Computed values

At the DFT-r2SCAN level, the (111) surface of Ir3P2 [P-4m2, no. 115] shows a work function φ of 5.1 eV.